Simulation summary

* TlCs2AsO3 (No. 160): HSE calculated least direct gap 2.48 eV
* InScCs2F6 (No. 225): HSE calculated least direct gap 5.22 eV
* SnTl2F6 (No. 164): HSE calculated least direct gap 5.55 eV
* Tl3In2Cl7 (P1): optB86b-vdW calculated least direct gap 2.36 eV